Compound; Symmetry; Theory; Remark; Mean electron effective mass [electron masses]
Bi1 Br4 Sb3 Te4; Cm; rVV10; -; 0.46
BaSr3Cl4I4; I4mm; PBEsol; doubtful; 0.52
Cs1 F6 Rb1 S1; P3m1; PBEsol; -; 1.30
Zn2GeSiN4; I-4; r2SCAN+D3(BJ)-ATM; -; 0.26
ordered In0.5Ga0.5P0.75Sb0.25; Cmm2; HSE06; -; 0.09
ordered Mg0.2Hg0.2Zn0.6S; R3m; r²SCAN; -; 0.20
Hf1 La2 O6 Sr1; R3; r²SCAN; -; 0.63
La4 Lu2 O9; P3m1; PBEsol; doubtful; 2.20
N2 O1 Zr2; I4/mmm; PBEsol+U; doubtful; 0.32
ordered Sn0.25Si0.75O2; Immm; r²SCAN; -; 0.36
Al1 Na1 S2; C2/c; MS2; -; 0.32
Ge1 S1 Se1; Cc; MS1; -; 0.92
Cs1 Ir1 S2; R-3m; SOGGA; -; 0.35
Mg2 S3 Sr1; P-3m1; GLLB-SC; -; 0.49
ordered Mg0.25Cd0.5Zn0.25S; Pm; r²SCAN; -; 0.20
Ag1 Cu1 Ge1 S4 Zn1; I-4; r²SCAN; -; 0.16
ordered Al0.5Ga1.5STe2; P1; optB88-vdW; doubtful; 0.19
As1 N6 Sb1; R3; HSE06; -; 1.63
C1 Cs1 N1; Pmmn; PBEsol; doubtful; 1.01
Ba1 O6 Sc2 Sn1; R3; r²SCAN; -; 0.56
LiAgHgSiSe3Te; P1; PBEsol; -; 0.12
Bi1 Ru1 Ta1; F-43m; LDA; -; 0.17
Y2In2GaN5; R-3m; MS-PBEl; -; 0.14
As1 Ga1 O4; F-43m; TM; -; 0.33
ordered Sr0.5Ca0.5BiF5; C2; PBEsol; -; 1.40
Al1 As1 Ba2 O6; Fm-3m; r²SCAN; -; 0.22
Ga1 S1 Se1 Tl1; R3m; MGGAC; -; 0.19
ordered Mg0.4Cd0.4Zn0.2S; Cm; HSE06; -; 0.22
Ag2 Cd1 S2 Se2 Ti1; Fmm2; r²SCAN; -; 0.96
Ca4SSe2Te; P-4m2; PBEsol; -; 0.30
ordered Ba2Sn0.5Ge0.5Se0.5S3.5; P1; r²SCAN; -; 0.55
Al1 Ga1 Ge1 O4; Cc; r²SCAN; doubtful; 1.01